Calculated properties

When rhombohedral ordered Ba0.5Sr0.5F (space group R-3m) is calculated with PET-MAD-S 1.6 (machine-learned potential), the elastic tensor component C44 is 18.14 GPa, the polycrystalline Poisson's ratio ν (Hill average) is 0.267, the longitudinal acoustic velocity (polycrystalline average) is 4.008 km s⁻¹, the transverse sound velocity vt of the polycrystalline aggregate is 2.260 km s⁻¹ and the θD^el is 245.3 K. When cubic Sr3PBr3 (space group Pm-3m) is calculated with DFT-PBEsol, the elastic tensor component C44 is 14.04 GPa, the polycrystalline Poisson's ratio ν (Hill average) is 0.245, the longitudinal acoustic velocity (polycrystalline average) is 4.034 km s⁻¹, the transverse sound velocity vt of the polycrystalline aggregate is 2.345 km s⁻¹ and the θD^el is 241.8 K. We ran SevenNet-0 (machine-learned potential) on tetragonal NiPd5 (space group P4/mmm) and found that its elastic tensor component C44 is 84.19 GPa, its polycrystalline Poisson's ratio ν (Hill average) is 0.363, its longitudinal acoustic velocity (polycrystalline average) is 4.601 km s⁻¹, its transverse sound velocity vt of the polycrystalline aggregate is 2.131 km s⁻¹ and its θD^el is 291.4 K. We ran DFT-r2SCAN on cubic PdLaSb (space group F-43m) and found that its elastic tensor component C44 is 28.79 GPa, its polycrystalline Poisson's ratio ν (Hill average) is 0.315, its longitudinal acoustic velocity (polycrystalline average) is 4.110 km s⁻¹, its transverse sound velocity vt of the polycrystalline aggregate is 2.135 km s⁻¹ and its θD^el is 238.5 K.